Ni₂AsBr (P-4m2) | PBEsol | theoretical band gap 0.00 eV
Ga₂PAs (P3m1), P3m1 ordered phase, 33% dissimilar pairs | LDA | volume 21.2 Å³ per atom
ZrTiO₄ (Cm), +1.2% equibiaxial strain in (010) | PBEsol | energy relative to the unstrained cell 3.472 meV/atom | mean in-plane stress, positive in tension 3.533 GPa
NbTi₂C₂Si (P-6m2) | LDA | volume 11.8 Å³ per atom
Cu₃Ni (Pm-3m) | LAK (remark: doubtful: it includes the strain energy of another functional's geometry) | formation energy 0.06 eV per atom
LaAl₄ (I4/mmm) | r2SCAN | volume 21.1 Å³ per atom
wurtzite CdSe (P6₃mc), -0.8% equibiaxial strain in (0001) | PET-MAD-S 1.6 (machine-learned potential) (remark: without LO-TO splitting) | highest zone-center phonon 186 cm⁻¹
NbWO4 (P-6m2), +1.5% biaxial strain in the (0001) plane | LDA | density of states within about 0.2 eV of the Fermi level 0.413 states/eV per atom
Y₂GeSiO₇ (Cm) | r2SCAN (remark: doubtful) | hole mass (harmonic mean over directions) 3.109 m_e
BaSeO4 (F-43m) | r2SCAN (remark: doubtful: it includes the strain energy of another functional's geometry) | formation energy -1.66 eV per atom; vs expt.: BaSeO4 (Pnma): formation enthalpy = -280 kcal/mol, or -2.024 eV/atom (298 K)
Ge5Si3 (Cm) | PET-MAD-S 1.6 (machine-learned potential) | volume 21.7 Å³ per atom
Mn3SnN (R-3m), at 16 GPa | PBE | volume 11.0 Å³ per atom